Simulation summary

* an isolated pair of neutral Na and Ar atoms, lowest electronic state found, relative to the separate atoms: scalar-relativistic MP2 (remark: not checked against measurements) energy relative to the separated atoms at R = 0.4 Å 963.9 eV, energy relative to the separated atoms at R = 0.45 Å 732.2 eV, energy relative to the separated atoms at R = 0.5 Å 545.0 eV, energy relative to the separated atoms at R = 0.6 Å 306.8 eV, energy relative to the separated atoms at R = 0.7 Å 184.1 eV, energy relative to the separated atoms at R = 0.8 Å 118.0 eV
* isolated neutral V–Tl diatomic system, most stable electronic state found, E = 0 for the dissociated atoms: scalar-relativistic LDA (remark: not checked against measurements; lacks spin-orbit coupling, which matters here) energy relative to the separated atoms at R = 1 Å 177.0 eV, energy relative to the separated atoms at R = 1.1 Å 116.0 eV, energy relative to the separated atoms at R = 1.2 Å 77.11 eV, energy relative to the separated atoms at R = 1.3 Å 51.31 eV, energy relative to the separated atoms at R = 1.4 Å 33.74 eV, energy relative to the separated atoms at R = 1.5 Å 22.03 eV
* isolated neutral In–Te diatomic system, most stable electronic state found, E = 0 for the dissociated atoms: scalar-relativistic ωB97M-V (remark: not checked against measurements) energy relative to the separated atoms at R = 0.35 Å 9381.6 eV, energy relative to the separated atoms at R = 0.4 Å 6541.6 eV, energy relative to the separated atoms at R = 0.45 Å 4755.5 eV, energy relative to the separated atoms at R = 0.5 Å 3534.8 eV, energy relative to the separated atoms at R = 0.6 Å 2007.3 eV, energy relative to the separated atoms at R = 0.7 Å 1171.4 eV
* an isolated pair of neutral F and Cr atoms, lowest electronic state found, relative to the separate atoms: scalar-relativistic PBE0 (remark: not checked against measurements) energy relative to the separated atoms at R = 0.9 Å 47.91 eV, energy relative to the separated atoms at R = 1 Å 28.76 eV, energy relative to the separated atoms at R = 1.1 Å 16.40 eV, energy relative to the separated atoms at R = 1.2 Å 7.657 eV, energy relative to the separated atoms at R = 1.3 Å 2.070 eV, energy relative to the separated atoms at R = 1.4 Å -1.332 eV
* an isolated pair of neutral Si and Cr atoms, lowest electronic state found, relative to the separate atoms: scalar-relativistic PBE0 (remark: not checked against measurements) energy relative to the separated atoms at R = 0.15 Å 11457.5 eV, energy relative to the separated atoms at R = 0.2 Å 6551.6 eV, energy relative to the separated atoms at R = 0.25 Å 4170.6 eV, energy relative to the separated atoms at R = 0.3 Å 2804.7 eV, energy relative to the separated atoms at R = 0.35 Å 1899.8 eV, energy relative to the separated atoms at R = 0.4 Å 1326.4 eV
* an isolated pair of neutral S and La atoms, lowest electronic state found, relative to the separate atoms: scalar-relativistic PBE0 (remark: not checked against measurements) energy relative to the separated atoms at R = 0.6 Å 904.0 eV, energy relative to the separated atoms at R = 0.7 Å 542.4 eV, energy relative to the separated atoms at R = 0.8 Å 349.1 eV, energy relative to the separated atoms at R = 0.9 Å 235.9 eV, energy relative to the separated atoms at R = 1 Å 160.2 eV, energy relative to the separated atoms at R = 1.1 Å 108.5 eV
* isolated neutral B–Re diatomic system, most stable electronic state found, E = 0 for the dissociated atoms: scalar-relativistic MP2 (remark: not checked against measurements; lacks spin-orbit coupling, which matters here) energy relative to the separated atoms at R = 0.7 Å 188.7 eV, energy relative to the separated atoms at R = 0.8 Å 110.9 eV, energy relative to the separated atoms at R = 0.9 Å 66.36 eV, energy relative to the separated atoms at R = 1 Å 39.44 eV, energy relative to the separated atoms at R = 1.1 Å 22.60 eV, energy relative to the separated atoms at R = 1.2 Å 11.83 eV
* isolated neutral Rh–W diatomic system, most stable electronic state found, E = 0 for the dissociated atoms: scalar-relativistic ωB97M-V (remark: not checked against measurements; lacks spin-orbit coupling, which matters here) energy relative to the separated atoms at R = 1.1 Å 136.1 eV, energy relative to the separated atoms at R = 1.2 Å 80.96 eV, energy relative to the separated atoms at R = 1.3 Å 47.11 eV, energy relative to the separated atoms at R = 1.4 Å 26.29 eV, energy relative to the separated atoms at R = 1.5 Å 13.61 eV, energy relative to the separated atoms at R = 1.6 Å 6.017 eV
* isolated neutral Zr–Pd diatomic system, most stable electronic state found, E = 0 for the dissociated atoms: scalar-relativistic LDA (remark: not checked against measurements) energy relative to the separated atoms at R = 0.3 Å 10852.4 eV, energy relative to the separated atoms at R = 0.35 Å 7415.8 eV, energy relative to the separated atoms at R = 0.4 Å 5203.5 eV, energy relative to the separated atoms at R = 0.45 Å 3657.8 eV, energy relative to the separated atoms at R = 0.5 Å 2653.4 eV, energy relative to the separated atoms at R = 0.6 Å 1506.8 eV
* an isolated pair of neutral Sc and Hf atoms, lowest electronic state found, relative to the separate atoms: scalar-relativistic Hartree-Fock (remark: not checked against measurements) energy relative to the separated atoms at R = 0.7 Å 617.8 eV, energy relative to the separated atoms at R = 0.8 Å 368.6 eV, energy relative to the separated atoms at R = 0.9 Å 226.2 eV
* isolated neutral Pd–Hf diatomic system, most stable electronic state found, E = 0 for the dissociated atoms: scalar-relativistic Hartree-Fock (remark: not checked against measurements; lacks spin-orbit coupling, which matters here) energy relative to the separated atoms at R = 1.1 Å 139.0 eV, energy relative to the separated atoms at R = 1.2 Å 86.01 eV, energy relative to the separated atoms at R = 1.3 Å 53.53 eV, energy relative to the separated atoms at R = 1.4 Å 33.41 eV, energy relative to the separated atoms at R = 1.5 Å 20.49 eV, energy relative to the separated atoms at R = 1.6 Å 12.30 eV
* isolated neutral Ti–Xe diatomic system, most stable electronic state found, E = 0 for the dissociated atoms: scalar-relativistic CCSD(T) (remark: not checked against measurements) energy relative to the separated atoms at R = 0.9 Å 278.6 eV, energy relative to the separated atoms at R = 1 Å 189.6 eV, energy relative to the separated atoms at R = 1.1 Å 128.1 eV, energy relative to the separated atoms at R = 1.2 Å 87.15 eV, energy relative to the separated atoms at R = 1.3 Å 61.22 eV, energy relative to the separated atoms at R = 1.4 Å 43.25 eV
* isolated neutral Na–Ag diatomic system, most stable electronic state found, E = 0 for the dissociated atoms: scalar-relativistic Hartree-Fock (remark: not checked against measurements) energy relative to the separated atoms at R = 0.2 Å 9490.7 eV, energy relative to the separated atoms at R = 0.25 Å 5829.7 eV, energy relative to the separated atoms at R = 0.3 Å 3822.1 eV, energy relative to the separated atoms at R = 0.35 Å 2654.7 eV, energy relative to the separated atoms at R = 0.4 Å 1912.3 eV, energy relative to the separated atoms at R = 0.45 Å 1385.9 eV
* isolated neutral Ag–Lu diatomic system, most stable electronic state found, E = 0 for the dissociated atoms: scalar-relativistic LDA (remark: not checked against measurements) energy relative to the separated atoms at R = 1.5 Å 22.37 eV, energy relative to the separated atoms at R = 1.6 Å 13.58 eV, energy relative to the separated atoms at R = 1.8 Å 4.142 eV, energy relative to the separated atoms at R = 2 Å 0.050 eV, energy relative to the separated atoms at R = 2.2 Å -1.753 eV, energy relative to the separated atoms at R = 2.4 Å -2.493 eV
* isolated neutral Sb–Bi diatomic system, most stable electronic state found, E = 0 for the dissociated atoms: scalar-relativistic Hartree-Fock (remark: not checked against measurements; lacks spin-orbit coupling, which matters here) energy relative to the separated atoms at R = 1.2 Å 161.0 eV, energy relative to the separated atoms at R = 1.3 Å 106.3 eV, energy relative to the separated atoms at R = 1.4 Å 71.11 eV, energy relative to the separated atoms at R = 1.5 Å 47.95 eV, energy relative to the separated atoms at R = 1.6 Å 32.39 eV, energy relative to the separated atoms at R = 1.8 Å 14.42 eV
* isolated neutral Al–Ir diatomic system, most stable electronic state found, E = 0 for the dissociated atoms: scalar-relativistic MP2 (remark: not checked against measurements) energy relative to the separated atoms at R = 0.6 Å 797.9 eV, energy relative to the separated atoms at R = 0.7 Å 471.1 eV, energy relative to the separated atoms at R = 0.8 Å 290.0 eV
* isolated neutral Mg–Pd diatomic system, most stable electronic state found, E = 0 for the dissociated atoms: scalar-relativistic ωB97M-V (remark: not checked against measurements) energy relative to the separated atoms at R = 1.8 Å 1.188 eV, energy relative to the separated atoms at R = 2 Å -0.463 eV, energy relative to the separated atoms at R = 2.2 Å -1.055 eV
* isolated neutral N–Pt diatomic system, most stable electronic state found, E = 0 for the dissociated atoms: scalar-relativistic PBE0 (remark: not checked against measurements) energy relative to the separated atoms at R = 0.5 Å 831.7 eV, energy relative to the separated atoms at R = 0.6 Å 456.8 eV, energy relative to the separated atoms at R = 0.7 Å 252.3 eV
* isolated neutral Li–Ga diatomic system, most stable electronic state found, E = 0 for the dissociated atoms: scalar-relativistic MP2 (remark: not checked against measurements) energy relative to the separated atoms at R = 0.07 Å 11313.8 eV, energy relative to the separated atoms at R = 0.1 Å 6625.3 eV, energy relative to the separated atoms at R = 0.125 Å 4621.3 eV, energy relative to the separated atoms at R = 0.15 Å 3366.3 eV, energy relative to the separated atoms at R = 0.2 Å 1924.2 eV, energy relative to the separated atoms at R = 0.25 Å 1180.9 eV
* isolated neutral S–Fe diatomic system, most stable electronic state found, E = 0 for the dissociated atoms: scalar-relativistic MP2 (remark: not checked against measurements) energy relative to the separated atoms at R = 0.5 Å 821.4 eV, energy relative to the separated atoms at R = 0.6 Å 476.0 eV, energy relative to the separated atoms at R = 0.7 Å 277.6 eV, energy relative to the separated atoms at R = 0.8 Å 156.1 eV, energy relative to the separated atoms at R = 0.9 Å 89.70 eV, energy relative to the separated atoms at R = 1 Å 52.87 eV
* isolated neutral Zn–Os diatomic system, most stable electronic state found, E = 0 for the dissociated atoms: scalar-relativistic Hartree-Fock (remark: not checked against measurements) energy relative to the separated atoms at R = 0.8 Å 448.1 eV, energy relative to the separated atoms at R = 0.9 Å 270.0 eV
* isolated neutral Kr–Rh diatomic system, most stable electronic state found, E = 0 for the dissociated atoms: scalar-relativistic ωB97M-V (remark: not checked against measurements) energy relative to the separated atoms at R = 0.3 Å 9878.7 eV, energy relative to the separated atoms at R = 0.35 Å 6644.2 eV, energy relative to the separated atoms at R = 0.4 Å 4706.4 eV, energy relative to the separated atoms at R = 0.45 Å 3345.2 eV, energy relative to the separated atoms at R = 0.5 Å 2386.5 eV, energy relative to the separated atoms at R = 0.6 Å 1316.0 eV
* isolated neutral Os–Bi diatomic system, most stable electronic state found, E = 0 for the dissociated atoms: scalar-relativistic CCSD(T) (remark: not checked against measurements) energy relative to the separated atoms at R = 0.45 Å 8217.4 eV, energy relative to the separated atoms at R = 1 Å 380.0 eV, energy relative to the separated atoms at R = 1.1 Å 244.9 eV
* isolated neutral Sr–Ru diatomic system, most stable electronic state found, E = 0 for the dissociated atoms: scalar-relativistic MP2 (remark: not checked against measurements; far from CCSD(T), as second order isn't enough) energy relative to the separated atoms at R = 1.5 Å 13.12 eV, energy relative to the separated atoms at R = 1.6 Å 6.230 eV, energy relative to the separated atoms at R = 1.8 Å -0.218 eV
* isolated neutral Xe–Pt diatomic system, most stable electronic state found, E = 0 for the dissociated atoms: scalar-relativistic ωB97M-V (remark: not checked against measurements; lacks spin-orbit coupling, which matters here) energy relative to the separated atoms at R = 1.2 Å 140.0 eV, energy relative to the separated atoms at R = 1.3 Å 89.66 eV, energy relative to the separated atoms at R = 1.4 Å 57.51 eV, energy relative to the separated atoms at R = 1.5 Å 36.74 eV, energy relative to the separated atoms at R = 1.6 Å 23.20 eV, energy relative to the separated atoms at R = 1.8 Å 8.534 eV
* neutral Cr atom interacting with a second neutral Cr atom in vacuum, most stable electronic state found, E = 0 for the dissociated atoms: scalar-relativistic r²SCAN (remark: not checked against measurements) energy relative to the separated atoms at R = 1.8 Å -0.402 eV
* an isolated pair of neutral S and Mo atoms, lowest electronic state found, relative to the separate atoms: scalar-relativistic r²SCAN (remark: not checked against measurements) energy relative to the separated atoms at R = 0.5 Å 1246.0 eV, energy relative to the separated atoms at R = 0.6 Å 716.7 eV, energy relative to the separated atoms at R = 0.7 Å 441.2 eV, energy relative to the separated atoms at R = 0.8 Å 279.3 eV, energy relative to the separated atoms at R = 0.9 Å 176.4 eV, energy relative to the separated atoms at R = 1 Å 110.1 eV
* isolated neutral V–Ba diatomic system, most stable electronic state found, E = 0 for the dissociated atoms: scalar-relativistic CCSD(T) (remark: not checked against measurements; less sure, as one determinant describes the pair poorly) energy relative to the separated atoms at R = 0.9 Å 264.2 eV, energy relative to the separated atoms at R = 1.4 Å 33.18 eV, energy relative to the separated atoms at R = 1.5 Å 22.02 eV, energy relative to the separated atoms at R = 1.6 Å 14.55 eV, energy relative to the separated atoms at R = 2 Å 2.403 eV, energy relative to the separated atoms at R = 2.2 Å 0.790 eV
* an isolated pair of neutral B and In atoms, lowest electronic state found, relative to the separate atoms: scalar-relativistic LDA (remark: not checked against measurements) energy relative to the separated atoms at R = 0.125 Å 11131.7 eV, energy relative to the separated atoms at R = 0.15 Å 8106.6 eV, energy relative to the separated atoms at R = 0.2 Å 4787.0 eV, energy relative to the separated atoms at R = 0.25 Å 3018.8 eV, energy relative to the separated atoms at R = 0.3 Å 1982.6 eV, energy relative to the separated atoms at R = 0.35 Å 1356.4 eV
* isolated neutral Na–Cd diatomic system, most stable electronic state found, E = 0 for the dissociated atoms: scalar-relativistic CCSD(T) (remark: not checked against measurements) energy relative to the separated atoms at R = 0.5 Å 1035.1 eV, energy relative to the separated atoms at R = 0.6 Å 587.5 eV, energy relative to the separated atoms at R = 0.7 Å 354.5 eV, energy relative to the separated atoms at R = 0.8 Å 225.3 eV, energy relative to the separated atoms at R = 0.9 Å 147.9 eV, energy relative to the separated atoms at R = 1 Å 96.68 eV
* isolated neutral P–Co diatomic system, most stable electronic state found, E = 0 for the dissociated atoms: scalar-relativistic CCSD(T) (remark: not checked against measurements) energy relative to the separated atoms at R = 1.1 Å 32.90 eV, energy relative to the separated atoms at R = 1.2 Å 19.96 eV, energy relative to the separated atoms at R = 1.3 Å 11.56 eV, energy relative to the separated atoms at R = 1.4 Å 6.181 eV, energy relative to the separated atoms at R = 1.5 Å 2.758 eV, energy relative to the separated atoms at R = 1.6 Å 0.672 eV
* isolated neutral Sr–Ta diatomic system, most stable electronic state found, E = 0 for the dissociated atoms: scalar-relativistic r²SCAN (remark: not checked against measurements) energy relative to the separated atoms at R = 0.35 Å 9394.9 eV, energy relative to the separated atoms at R = 0.4 Å 6438.8 eV, energy relative to the separated atoms at R = 0.45 Å 4540.8 eV, energy relative to the separated atoms at R = 0.5 Å 3236.5 eV, energy relative to the separated atoms at R = 0.6 Å 1692.3 eV, energy relative to the separated atoms at R = 0.7 Å 957.6 eV